DFT results

Au3GaSn2 (space group I4/mmm, tetragonal) / r²SCAN (remark: elastically unstable) / elastic modulus c11: 90.7 GPa / elastic modulus c12: 94.0 GPa / elastic modulus c13: 52.2 GPa / elastic modulus c33: 160 GPa / elastic modulus c44: -3.5 GPa / elastic modulus c66: 44.0 GPa
BiTiNbO6 (space group P1, triclinic) / r²SCAN / elastic modulus c45: -4.3 GPa / elastic modulus c46: 6.2 GPa / elastic modulus c56: -6.7 GPa
PtAl4Si (space group P4/mmm, tetragonal) / r²SCAN / elastic modulus c11: 167 GPa / elastic modulus c12: 96.1 GPa / elastic modulus c13: 86.6 GPa / elastic modulus c33: 144 GPa / elastic modulus c44: 86.1 GPa / elastic modulus c66: 33.5 GPa
RuCuZnAl (space group Pmmm, orthorhombic) / r²SCAN / elastic modulus c44: 44.7 GPa / elastic modulus c55: 130 GPa / elastic modulus c66: 129 GPa
Sr2ScMoO6 (space group P2_1/c, monoclinic) / r2SCAN+U / elastic modulus c46: 6.7 GPa
Mg2TiTa2N6 (space group C2/m, monoclinic) / r²SCAN / elastic modulus c11: 506 GPa / elastic modulus c12: 99.2 GPa / elastic modulus c13: 64.7 GPa / elastic modulus c22: 459 GPa / elastic modulus c23: 55.8 GPa / elastic modulus c33: 302 GPa
InMo3Se3 (space group P6_3/m, hexagonal) / r2SCAN+rVV10 / elastic modulus c11: 47.4 GPa / elastic modulus c12: 22.7 GPa / elastic modulus c13: 27.1 GPa / elastic modulus c33: 257 GPa / elastic modulus c44: 24.6 GPa
C9H21ClF3N3Si (space group R3c) / r2SCAN+rVV10 / elastic modulus c11: 21.7 GPa / elastic modulus c12: 8.8 GPa / elastic modulus c13: 10.2 GPa / elastic modulus c33: 20.0 GPa / elastic modulus c44: 9.5 GPa / elastic modulus c14: -2.7 GPa
C13H11CuN3O5S (space group P1, triclinic) / r2SCAN+rVV10 / elastic modulus c11: 15.2 GPa / elastic modulus c12: 10.8 GPa / elastic modulus c13: 6.2 GPa / elastic modulus c22: 20.7 GPa / elastic modulus c23: 10.8 GPa / elastic modulus c33: 29.8 GPa
Nb6CrRu (space group I4/mmm, tetragonal) / r²SCAN / elastic modulus c11: 296 GPa / elastic modulus c12: 187 GPa / elastic modulus c13: 138 GPa / elastic modulus c33: 311 GPa / elastic modulus c44: 63.0 GPa / elastic modulus c66: 93.4 GPa
CsGaS3 (space group P2_1/c, monoclinic) / r2SCAN+rVV10 / elastic modulus c11: 23.1 GPa / elastic modulus c12: 11.4 GPa / elastic modulus c13: 9.7 GPa / elastic modulus c22: 30.9 GPa / elastic modulus c23: 7.6 GPa / elastic modulus c33: 38.2 GPa
Fe4Ge (space group P-1) / r²SCAN / elastic modulus c11: 260 GPa / elastic modulus c12: 127 GPa / elastic modulus c13: 114 GPa / elastic modulus c22: 274 GPa / elastic modulus c23: 97.3 GPa / elastic modulus c33: 293 GPa
Ti2Ni2In (space group P4/mbm) / r²SCAN / elastic modulus c11: 241 GPa / elastic modulus c12: 120 GPa / elastic modulus c13: 101 GPa / elastic modulus c33: 234 GPa / elastic modulus c44: 77.6 GPa / elastic modulus c66: 80.2 GPa
C10H5ClO3 (space group P-1) / r2SCAN+rVV10 / elastic modulus c24: -2.4 GPa / elastic modulus c25: -0.2 GPa / elastic modulus c26: 1.3 GPa / elastic modulus c34: 6.2 GPa / elastic modulus c35: 1.0 GPa / elastic modulus c36: 0.5 GPa
C18H20MnN4O6S2 (space group P-1) / r2SCAN+rVV10 / elastic modulus c24: 24.2 GPa / elastic modulus c25: -13.6 GPa / elastic modulus c26: -17.1 GPa / elastic modulus c34: 13.1 GPa / elastic modulus c35: -5.5 GPa / elastic modulus c36: -7.1 GPa
CaY2Ag2 (space group P4/mbm, tetragonal) / r²SCAN (remark: elastically unstable) / elastic modulus c11: 54.5 GPa / elastic modulus c12: 60.4 GPa / elastic modulus c13: 45.9 GPa / elastic modulus c33: 60.4 GPa / elastic modulus c44: 14.3 GPa / elastic modulus c66: 11.0 GPa